First-principles data

| Formula | Case | Method | Remark | Result |
|---|---|---|---|---|
| pristine α-quartz SiO2(0001) reconstructed to close the surface with siloxane bridges | reaction H2O → OH* + H* (dissociative adsorption), lateral cell size 1.44 nm² | HSE06-D3(BJ)//r2SCAN+rVV10 | r2SCAN+rVV10 missed its lab check on barriers; may be largely strain; the products lie above the transition state; the saddle covers only part of the step | activation barrier (from the adsorbed state) 1.65 eV; transition-state energy (relative to the separated reactants) 1.47 eV |
| bare Ge(100) in the p(2×2) buckled-dimer reconstruction | surface Ge atom (bonded to 3 Ge, and to O of the adsorbate; 3.3 Å below the adsorbate-free surface's top heavy atom) beside reacted O2 (split into 2 × O (on Ge)), adsorbed at an areal density of 0.78/nm² | r2SCAN ΔSCF on r2SCAN+rVV10 geometries | a 3p hole stands in for the 3d one; other products may be lower | core-level Ge 3d5/2 binding energy (from the vacuum level of the adsorbate-free surface, calibrated to one measured line) 34.29 eV; core-level Ge 3d5/2 binding-energy shift (relative to the substrate's own line) 0.49 eV; initial-state part of the Ge 3d5/2 shift (relative to the substrate's own line) 0.34 eV; final-state (screening) part of the Ge 3d5/2 shift (relative to the substrate's own line) 0.15 eV |